{"compound": "As diffusion in fcc Cu (bulk)", "method": "RPBE", "remark": "the same calculation in r2SCAN missed its lab check", "migration barrier of the As_Cu–V_Cu complex [eV]": 0.68}